{"formula": "single He atom inserted into amorphous Ti35Si22N43", "case": "mean of the model structures", "xc": "r2SCAN on a learned potential's geometries", "remark": "a learned potential made the glass; too high, as those sites weren't relaxed in DFT", "median excess energy of the other sites over the most stable one [eV]": 2.05}